We ran r2SCAN+rVV10 on layered hexagonal (held flat) GaN with In on 8.33% of the cation sites (clamped to the wurtzite phase's (0001) plane at 0% biaxial strain, one quasi-random Ga44In4N48 cell) and found that its mean qB(Ga) is 1.69 e, its mean qB(In) is 1.66 e and its mean qB(N) is -1.69 e.
When zinc blende GaN with Dy on 4.17% of the cation sites (stress-free, one quasi-random Ga46Dy2N48 cell) is calculated with r2SCAN+rVV10, the mean qB(Ga) is 1.65 e, the mean qB(Dy) is 1.89 e and the mean qB(N) is -1.66 e.
When polar orthorhombic (Pca21) ZrO2 with Ga on 6.25% of the cation sites and compensating vacancies on 1.56% of the O sites (clamped to the polar phase's (001) plane at 0% biaxial strain, in its own lowest orientation, one quasi-random Zr30Ga2O63 cell) is calculated with r2SCAN+rVV10, the mean qB(Ga) is 2.01 e, the mean qB(Zr) is 2.69 e and the mean qB(O) is -1.34 e.